Computed values

| crystal | symmetry | case | theory | remark | result |
|---|---|---|---|---|---|
| SrBi3 | Pm-3m | - | PBEsol | doubtful | DOS within ~0.2 eV of EF 0.482 states/eV per atom; ⟨vF⟩ 9.239 10⁵ m/s |
| titanium monosilicide (TiSi) | Cmmm | (1 0 0) surface plane, 3.6 Å thick | rVV10 | - | DOS within ~0.2 eV of EF 1.404 states/eV per atom |
| PdInSn (11-20) | P3m1 | 6.8 Å thick | r²SCAN | doubtful | DOS within ~0.2 eV of EF 0.443 states/eV per atom |
| ordered W0.5Mo0.5 | Cmmm | - | PBE | - | DOS within ~0.2 eV of EF 0.566 states/eV per atom |
| Co3Al4 (0 0 1) | C2/m | 13.5 Å thick | WC | - | DOS within ~0.2 eV of EF 0.973 states/eV per atom |
| Fe2CuNi (1 1 0) | P4/mmm | 7.1 Å thick | vdW-DF-cx | - | DOS within ~0.2 eV of EF 0.865 states/eV per atom; spin polarization near the Fermi level -60.57 %; maximum atom-resolved spin moment 2.895 Bohr magnetons |
| Mg3Sc (1 1 1) | Pm-3m | 5.2 Å thick | WC | - | DOS within ~0.2 eV of EF 1.332 states/eV per atom |
| AlCu (1 1 0) | P4/mmm | 7.9 Å thick | r²SCAN | - | DOS within ~0.2 eV of EF 0.431 states/eV per atom |
| Li3Ag | Fm-3m | (110) surface, 9.1 Å film | PBE+D4 | doubtful | DOS within ~0.2 eV of EF 0.385 states/eV per atom |
| rock-salt TiN | Fm-3m | (001) surface, 10.5 Å film | PBE | - | DOS within ~0.2 eV of EF 0.416 states/eV per atom |
| AuBi2 | - | (111) slab, ca. 8 Å thick | r2SCAN+rVV10 | - | DOS within ~0.2 eV of EF 0.422 states/eV per atom |
| TiCoNiAl (1 1 0) | P4mm | 6.3 Å thick | PBE | - | DOS within ~0.2 eV of EF 0.741 states/eV per atom |
| VNbO4 (1 0 0) | Imm2 | 6.0 Å thick | optB88-vdW | - | DOS within ~0.2 eV of EF 0.288 states/eV per atom; spin polarization near the Fermi level 98.68 %; maximum atom-resolved spin moment 1.625 Bohr magnetons |
| Ta3MoCo2 | Fmm2 | (110) surface, 6.4 Å film | r²SCAN | - | DOS within ~0.2 eV of EF 1.083 states/eV per atom |
| nickel monoaluminide (NiAl) | - | (110) slab, approx. thickness 10 Å, In instead of the outermost Al | WC | - | DOS within ~0.2 eV of EF 0.513 states/eV per atom |
| C11b NbSi2 | I4/mmm | - | r²SCAN | - | DOS within ~0.2 eV of EF 0.285 states/eV per atom; ⟨vF⟩ 7.329 10⁵ m/s |